## Al(CH3)ClF adsorbed on Al-terminated RuAl(100)
r²SCAN+rVV10//rev-vdW-DF2 results
remark: the same calculation in rev-vdW-DF2 missed its lab check
energy of adsorption (negative = exothermic): -2.54 eV
ΔE_f (vs. Al(s), CH₄(g), HCl(g), HF(g), H₂(g)): -4.33 eV

## Y(EtCp)3 adsorbed on α-cristobalite SiO2(101) with 4.9 single silanols per nm², molecular adsorption, coverage 0.61 nm⁻²
r²SCAN+rVV10 results
remark: this method missed its lab check
adsorption energy, defined as E(adsorbate/surface) − E(surface) − E(free adsorbate): -1.36 eV

## C₂H₂ on the 2×1 reconstructed Si(100) surface terminated by one H per dimer atom, molecular adsorption, coverage 0.85 nm⁻²
RPBE-D3//r²SCAN+rVV10 results
remark: not checked against measurements; at best metastable, as a reacted form is lower in r2SCAN+rVV10
adsorption energy, defined as E(adsorbate/surface) − E(surface) − E(free adsorbate): -0.14 eV

## AlH3(N(CH3)3) adsorbed on Al/Ni-terminated NiAl(110) precovered with 12.8 Al per nm², in-plane cell area 0.94 nm²
r²SCAN+rVV10//rev-vdW-DF2 results
remark: the same calculation in rev-vdW-DF2 missed its lab check on clean surfaces
energy of adsorption (negative = exothermic): -1.23 eV
coverage-induced change in adsorption energy from the clean surface (positive if weaker): 1.11 eV